Formula  Space group  System  Method  Remark  Result
AlB₅N₆  Amm2, No. 38  at 1 GPa  GFN1-xTB (tight binding)  doubtful  hole effective mass m_h* harmonically averaged over directions 1.801 m₀
GeSi2N4  P21/m  -  DFT (PBE)  -  minimum first-shell distance around Ge 1.839 angstrom; distance from Ge to its farthest first-shell neighbor 1.873 angstrom